DFT results

| compound | symmetry | functional | direction-averaged hole mass [m0] |
|---|---|---|---|
| ZnAg₂SiO₄ | Pc, No. 7 | r²SCAN, averaged at 300 K, over all directions | 4.82 |
| zirconium tin selenide (ZrSnSe₃) | R3̄, No. 148 | r²SCAN+rVV10, without spin-orbit coupling, averaged at 300 K, over all directions | 0.48 |
| Be₃Ca₃Te₂O₁₂ | Ia3̄d, No. 230 | r²SCAN, averaged at 300 K, over all directions | 3.40 |
| KSbO₅H₄ | P4/m, No. 83 | r²SCAN, averaged at 300 K, over all directions | 5.35 |
| barium lead titanium oxide (Ba₂PbTiO₆) | Fm3̄m, No. 225 | r²SCAN, averaged at 300 K, over all directions | 2.02 |
| Ge₃W₄S₁₁ | P3̄, No. 147 | r²SCAN+rVV10, without spin-orbit coupling, averaged at 300 K, over all directions | 0.74 |
| Y₆BaSi₃B₆O₂₄F₂ | P3m1, No. 156 | r²SCAN, averaged at 300 K, over all directions | 15.12 |
| PdS2 | R-3m | r²SCAN+rVV10, without spin-orbit coupling, averaged at 300 K, over all directions | 1.39 |
| Hf₂CN₄ | P3̄m1, No. 164 | r²SCAN, averaged at 300 K, over all directions | 1.40 |
| Y₄BaSi₃O₁₃ | P6₃, No. 173 | r²SCAN, averaged at 300 K, over all directions | 6.35 |
| HfS3 | P21/m | r²SCAN+rVV10, averaged at 300 K | 0.86 |
| zinc tin oxide (ZnSnO₂) | Cmc2₁, No. 36 | r²SCAN+rVV10, without spin-orbit coupling, averaged at 300 K, over all directions | 0.98 |
| lutetium bromide (LuBr₃) | R3̄c, No. 167 | r²SCAN, averaged at 300 K, over all directions | 1.26 |
| MgSr₂H₄F₂ | I4/mmm, No. 139 | r²SCAN, averaged at 300 K, over all directions | 0.95 |
| PON | P2₁2₁2₁, No. 19 | r²SCAN, averaged at 300 K, over all directions | 3.75 |
| lead fluoride (PbF₂) | Fm3̄m, No. 225 | r²SCAN, averaged at 300 K, over all directions | 4.60 |
| Mg₂GeS₄ | Pnma, No. 62 | r²SCAN+rVV10, averaged at 300 K | 1.42 |
| scandium tin sulfide (ScSnS₃) | C2/m, No. 12 | r²SCAN, without spin-orbit coupling, averaged at 300 K, over all directions | 0.66 |
| mercury cadmium zinc sulfide (HgCdZn₂S₄) | I4̄2m, No. 121 | r²SCAN, averaged at 300 K, over all directions | 0.69 |
| alpha-PbO | P4/nmm, No. 129 | r²SCAN+rVV10, averaged at 300 K | 1.99 |
| InZn₂OF₅ | Cmmm, No. 65 | r²SCAN+rVV10, averaged at 300 K | 3.14 |
| AlInZn₄MgO₈ | R3m, No. 160 | r²SCAN, averaged at 300 K, over all directions | 2.02 |
| Ag2BeGeS4 | I-4 | r²SCAN, averaged at 300 K, over all directions | 1.45 |
| NiO2 | C2/m | r²SCAN+U+rVV10, without spin-orbit coupling, averaged at 300 K, over all directions | 6.04 |